DFT results

According to r2SCAN-L, MoWCr2Ni2 in No. 44 (1 + 1 superlattice) has a density of states within about 0.4 eV of the Fermi energy of 1.143 states/eV per atom.